r²SCAN predicts that an O atom (bonded to 3 In and 1 Zn; 3.57 Å from the defect) at interstitial H (charge -1; as a hydroxyl; nearest metals Zn at 2.5 Å, In at 2.7 Å, Ga at 2.9 Å, In at 3.0 Å and In at 3.0 Å) in melt-quenched amorphous InGaZnO4 (quench rate 270 K/ps) (remark: such values missed their lab check; a learned potential made the glass; it may ionize in a larger cell; metals trap two of the electrons, and in HSE06 such forms are almost never as stable as charge +1) has a NQCC C_Q for ¹⁷O of 3.19 MHz and a quadrupolar asymmetry parameter ηQ of 0.74.